{"formula": "InGaZnO4", "sg": "P2/m, monoclinic", "case": "Rh substituting for Ga, Ga and Zn ordered in rows, charge +1, spin 1/2, about Cs symmetry, nucleus: In with 6 O at 2.16 to 2.23 Å, 4.98 Å from the atom with the most spin, mean of 2 alike", "xc": "HSE06", "remark": "the isotropic part lacks core polarization", "A(¹¹⁵In) principal value (smallest in magnitude) [MHz]": 1.75, "¹¹⁵In A-tensor principal component (middle in magnitude) [MHz]": 1.77, "A(¹¹⁵In) principal value (largest in magnitude) [MHz]": 2.35}
{"formula": "bixbyite In2O3", "sg": "Ia-3, cubic", "case": "Ga substituting for In, charge +1, spin 1/2, on the In site with 6 O at a mean 2.18 Å, about C1 symmetry, nucleus: In with 6 O at 2.12 to 2.32 Å, 4.85 Å from the atom with the most spin", "xc": "HSE06", "remark": "the isotropic part lacks core polarization", "A(¹¹⁵In) principal value (smallest in magnitude) [MHz]": -60.5, "¹¹⁵In A-tensor principal component (middle in magnitude) [MHz]": -64.4, "A(¹¹⁵In) principal value (largest in magnitude) [MHz]": -64.7}
{"formula": "diamond cubic Si", "sg": "Fd-3m", "case": "In on Si's site next to interstitial O, charge 0, spin 1/2, about Cs symmetry, nucleus: In with 4 Si at 2.51 to 2.65 Å, part of the defect, 2.65 Å from the atom with the most spin", "xc": "HSE06", "remark": "the isotropic part lacks core polarization", "A(¹¹⁵In) principal value (smallest in magnitude) [MHz]": 16.0, "¹¹⁵In A-tensor principal component (middle in magnitude) [MHz]": -265, "A(¹¹⁵In) principal value (largest in magnitude) [MHz]": -273}
{"formula": "InP", "case": "phosphorus–indium divacancy, charge -1, spin 1/2, about C3v symmetry, nucleus: In with 3 P at 2.53 to 2.54 Å, with the most spin, mean of 3 alike", "xc": "HSE06", "remark": "this charge is never the stable one; the isotropic part lacks core polarization", "A(¹¹⁵In) principal value (smallest in magnitude) [MHz]": 266, "¹¹⁵In A-tensor principal component (middle in magnitude) [MHz]": 268, "A(¹¹⁵In) principal value (largest in magnitude) [MHz]": 425}